Q: What does HSE06 give for a pair made of a silicon atom occupying a hafnium lattice site and a calcium atom occupying a hafnium lattice site in monoclinic hafnium oxide (charge -1, spin 1/2, about C1 symmetry, nucleus: Hf with 7 O at 2.05 to 2.23 Å, 3.1 Å from the atom with the most spin) (remark: this charge is never the stable one; the isotropic part lacks core polarization)?
A: The ¹⁷⁷Hf principal hyperfine coupling constant (smallest in magnitude) is -8.77 MHz, the principal component of A(¹⁷⁷Hf) with the second-largest magnitude is -8.90 MHz and the ¹⁷⁷Hf principal hyperfine coupling constant (largest in magnitude) is -10.2 MHz.